DFT results

Task: estimate the DFT (r2SCAN) result for YSc2Ni [Cmcm, no. 63].
Answer: Y magnetic moment 0.14 μB, Sc magnetic moment 0.13 μB and Ni magnetic moment 0.08 μB

Task: estimate the DFT (r2SCAN) result for Cs2AgPdO4 [Amm2, no. 38].
Answer: Ag magnetic moment 0.03 μB and Pd magnetic moment 0.38 μB

Task: estimate the DFT (r2SCAN) result for LiAg2RuF8 [P2/m].
Answer: Ag magnetic moment 0.19 μB and Ru magnetic moment 1.39 μB

Task: estimate the DFT (r2SCAN) result for ordered Hf0.2Zr0.8Co [P4/mmm, no. 123].
Answer: Hf magnetic moment -0.20 μB